When Ca2TiO4 (P21/c, No. 14) is calculated with r²SCAN, the electronic part of the relative permittivity at the r²SCAN level is 4.57. We ran r2SCAN, from the Fermi surface on Nb5V4S (Amm2, No. 38) and found that its mean plasma frequency is 3.52 eV. We ran r2SCAN+rVV10 on ordered Sn0.25Ge0.75Te (R3m, No. 160) and found that its crystal density is 6.10 g cm⁻³, its ΔE vs. competing phases is 38 meV atom⁻¹ and its atomisation energy per atom is 3.29 eV atom⁻¹. When NaSbBr2F2 (Cmm2, No. 35) is calculated with r²SCAN, the volume per atom is 25.5 Å^3/atom. We ran r2SCAN+D4 on PNCl2 (Pnma, No. 62) and found that its magnetization M is 0.00 μB/atom. When SrPb2AuO6 (Cmmm, No. 65) is calculated with r²SCAN, the computed bandgap energy is 0.00 eV. When NbSF3 (Imm2, No. 44) is calculated with HSE, the computed smallest direct band-gap energy Eg,dir is 3.64 eV. When LaOS (Cmce, No. 64) is calculated with GGA-PBEsol, the mean relative phonon linewidth Γ/ω (PBEsol, 300 K) is 2.2 %, the phonon thermal conductivity κph in the direction where it is lowest, from the Boltzmann equation with the PBEsol functional at 300 K is 3.08 W/(m·K), the ratio of κph in the most conductive direction to that in the least conductive (300 K, Boltzmann equation, PBEsol) is 2.06, the lattice thermal conductivity along the most conductive direction at 300 K from the Boltzmann transport equation with PBEsol is 6.34 W/(m·K), the Λ50 (PBEsol phonon BTE, 300 K) is 28.3 nm and the κl,avg (300 K, isotopically pure, BTE, PBEsol) is 5.14 W/(m·K).